Computed values

When CuAlNI in R3m is calculated with PBEsol, the volume is 18.0 Å³ per atom.

When Ge4N4OS in Cm (uniaxial [010] strain of -1%) is calculated with LDA, the computed smallest direct gap is 2.833 eV.

We ran PBEsol on SnPbZrTiO6 in Imm2 and found that its volume is 13.4 Å³ per atom.

When CoNiSi4 in P4/mmm (-3% biaxial strain parallel to (001)) is calculated with CHGNet 0.3.0 (machine-learned potential), the volume is 12.8 Å³ per atom.

When La2O2Te in I4/mmm is calculated with TPSS, the computed smallest direct gap is 2.245 eV.

When Si3GeSn2 in Imm2 is calculated with r2SCAN (remark: doubtful), the density of states within about 0.2 eV of the Fermi level is 0.036 states/eV per atom.

We ran PET-OMat-S (machine-learned potential) on FeMn2Pt in Pmmm (remark: not the ground state) and found that its volume is 11.9 Å³ per atom.

We ran PET-MAD-S 1.6 (machine-learned potential) on LiAgF4 in P2_1/c and found that its volume is 13.0 Å³ per atom.

We ran PBE on Er2Ni17B3 in R-3m and found that its lattice constant a is 8.563 Å and its lattice constant c is 12.22 Å.

We ran r2SCAN on MnPtP in F-43m and found that its lowest optical phonon at the zone centre (negative if imaginary) is 199.7 cm⁻¹.

When Cd3Hg2Te5 in R3m is calculated with Stillinger-Weber (force field), the shear modulus (Hill average) is 17.61 GPa, the Young's modulus (Hill average) is 46.43 GPa, the elastic constant C11 is 68.18 GPa, the elastic constant C12 is 30.88 GPa, the elastic constant C13 is 28.48 GPa and the elastic constant C33 is 70.44 GPa.

We ran r2SCAN on KLuS2 in R-3m (+3% biaxial strain in the (10-10) plane) and found that its static dielectric constant is 11.9.

When Pb2ZrTiO6 in Pmm2 (+0.5% biaxial strain parallel to (001)) is calculated with PBEsol, the energy relative to the unstrained cell is 0.383 meV/atom and the mean in-plane stress, positive in tension is 0.922 GPa.

When Fe (Im-3m) is measured, a = 2.86 Å and the density is 7.9 g/cm³ (α bcc). When Fe in Im-3m is calculated with LDA, the lattice constant a is 2.750 Å, the density is 8.917 g/cm³ and the mean distance to the nearest neighbour is 2.382 Å.

When Ba2SrHfTi2O9 in Cmmm (-1% biaxial strain parallel to (001)) is calculated with r2SCAN, the energy relative to the unstrained cell is 3.348 meV/atom and the mean in-plane stress, positive in tension is -3.908 GPa.

We ran PBEsol on FeRu in P4/nmm (+1.5% biaxial strain parallel to (001)) and found that its lattice constant a is 2.738 Å, its lattice constant c is 13.07 Å, its density is 10.63 g/cm³, its mean distance to the nearest neighbour is 2.495 Å, its shortest distance from Fe to its first shell of neighbours is 2.403 Å and its longest distance from Fe to its first shell of neighbours is 3.041 Å.

We ran r2SCAN on ZnHfF6 in Fm-3m and found that its mean electron effective mass is 0.60 electron masses.

When a 2D slab of InS is calculated with PW91, the ionization potential is 5.78 eV.

We ran PBEsol on ZrTiO4 in Cmmm (uniaxial [001] strain of +3%) and found that its energy relative to the unstrained cell is 10.42 meV/atom and its uniaxial stress, positive in tension is 9.658 GPa.

When SnSi in F-43m (Pmm2 order with 100% unlike pairs) is calculated with PET-OMat-S (machine-learned potential), the energy relative to the Pmma order is -13.54 meV/atom.

When FePtNi6 in P4/mmm (-1.5% biaxial strain parallel to (001)) is calculated with PBEsol, the volume is 11.0 Å³ per atom.

We ran BLYP on wurtzite GaSb and found that its volume is 32.1 Å³ per atom.

When Fe3Ni3Si2 in Pmmm (-1% biaxial strain parallel to (100)) is calculated with PBE, the lattice constant a is 3.496 Å, the lattice constant b is 3.603 Å, the lattice constant c is 7.042 Å, the density is 7.485 g/cm³, the mean distance to the nearest neighbour is 2.472 Å and the shortest distance from Fe to its first shell of neighbours is 2.461 Å.

When Ti3Ni3Ga2B in Amm2 is calculated with SevenNet-l3i5 (machine-learned potential) (remark: doubtful: it relaxed to a cell whose proportions differ from the given one's by over 8%), the shear modulus (Hill average) is 46.24 GPa and the Young's modulus (Hill average) is 125.4 GPa.